Q: What does PBEsol give for Si: the Si(001) surface with 1 Al and 2 O added, structure a90ff1?
A: The energy from the start is 0.36 eV.

Task: estimate the PBEsol result for HfO2: the (−111) surface of monoclinic HfO2 with 5 F and 1 H added, and 2 O removed, structure 79d062.
Answer: energy from the start -0.29 eV